Calculated properties

Task: estimate the r2SCAN+rVV10 result for one He atom in Ta₃N₅ glass (static structure, most stable location in one simulation box, center-to-nearest-atom distance in undisturbed glass: 2.6 Å, shortest contact: He···N 2.61 Å) (remark: a learned potential made the glass).
Answer: net charge on the He atom by Bader partitioning -0.03 e, maximum host-atom displacement 0.02 Å and glass deformation energy E_def 0.00 eV